Simulation summary

crystal  space group  theory  VRH shear modulus G [GPa]  E_VRH [GPa]  ν (Hill average)  aggregate compressional wave velocity V_P [km s⁻¹]  polycrystalline transverse sound velocity [km s⁻¹]
monoclinic Rb2HfBr4I2  C2/m  DFT (PBEsol)  3.07  8.36  0.361  1.739  0.810